Computed values

Within r2SCAN+rVV10, rhombohedral BaYS$_{2}$ in R3m is found to have a ratio of absorption cross-section to particle volume for a small sphere suspended in water at wavelengths of 400 to 700 nm of 14 μm²/μm³ and a ratio of absorption cross-section to particle volume for a small sphere suspended in water at wavelengths of 700 to 1350 nm of 28 μm²/μm³.
Within r2SCAN, tetragonal CoNi$_{5}$ in P4/mmm is found to have a ratio of absorption cross-section to particle volume for a small sphere suspended in water at wavelengths of 400 to 700 nm of 13 μm²/μm³ and a ratio of absorption cross-section to particle volume for a small sphere suspended in water at wavelengths of 700 to 1350 nm of 3.6 μm²/μm³.
Within r2SCAN, Si3C in P-4m2 is found to have a ratio of absorption cross-section to particle volume for a small sphere suspended in water at wavelengths of 400 to 700 nm of 2.2 μm²/μm³ and a ratio of absorption cross-section to particle volume for a small sphere suspended in water at wavelengths of 700 to 1350 nm of 2.6 μm²/μm³.
PdPt2Te4 in C2/m was studied in r2SCAN, where its ratio of absorption cross-section to particle volume for a small sphere suspended in water at wavelengths of 400 to 700 nm equals 24 μm²/μm³ and its ratio of absorption cross-section to particle volume for a small sphere suspended in water at wavelengths of 700 to 1350 nm equals 4.0 μm²/μm³.
orthorhombic Mg$_{2}$Pd$_{3}$Hg in Cmmm was studied in r2SCAN, where its ratio of absorption cross-section to particle volume for a small sphere suspended in water at wavelengths of 400 to 700 nm equals 28 μm²/μm³ and its ratio of absorption cross-section to particle volume for a small sphere suspended in water at wavelengths of 700 to 1350 nm equals 4.0 μm²/μm³.
tetragonal Sc$_{2}$RuAg$_{3}$ in P4/mmm was studied in r2SCAN, where its ratio of absorption cross-section to particle volume for a small sphere suspended in water at wavelengths of 400 to 700 nm equals 21 μm²/μm³ and its ratio of absorption cross-section to particle volume for a small sphere suspended in water at wavelengths of 700 to 1350 nm equals 5.0 μm²/μm³.
Within r2SCAN, Pd3Au2Al4 in C2/m is found to have a ratio of absorption cross-section to particle volume for a small sphere suspended in water at wavelengths of 400 to 700 nm of 25 μm²/μm³ and a ratio of absorption cross-section to particle volume for a small sphere suspended in water at wavelengths of 700 to 1350 nm of 2.8 μm²/μm³.
Within r2SCAN, trigonal TiNb$_{3}$In$_{2}$C$_{2}$ in P3m1 is found to have a ratio of absorption cross-section to particle volume for a small sphere suspended in water at wavelengths of 400 to 700 nm of 11 μm²/μm³ and a ratio of absorption cross-section to particle volume for a small sphere suspended in water at wavelengths of 700 to 1350 nm of 5.3 μm²/μm³.